{"compound": "Rb2DyP5O15(110)", "space_group": "Cc, #9", "method": "r2SCAN", "surface energy per unit area [J/m^2]": 0.7}
{"compound": "Bi3AsTe6", "space_group": "R3m, #160", "method": "HSE06+D3", "cell volume per atom [Å³ per atom]": 31}
{"compound": "Al2SeO6", "space_group": "Pnnm, #58", "method": "HSE06", "calculated direct gap E_g^dir [eV]": 5.08, "bandgap calculated with spin–orbit coupling (SOC) [eV]": 5.09, "calculated density [g/cc]": 4.51, "energy relative to the most stable decomposition products [meV/atom]": 53}
{"compound": "V3Ni7", "space_group": "C2/m, #12", "method": "r2SCAN", "cell volume per atom [Å³ per atom]": 11}